Simulation summary

rVV10 run on brucite H2MgO2, Vac_{H}[0], supercell size: 45 atoms finished: net spin magnetization integrated over the cell = 1 Bohr magnetons, largest local magnetic moment (spin contribution) = 0.704 Bohr magnetons